DFT (LDA) gives Cd2HgZnSe4 in I-4 an E_mix (ref. Hg3ZnSe4 and Cd3ZnSe4, both I-42m) of 1.889 meV atom⁻¹.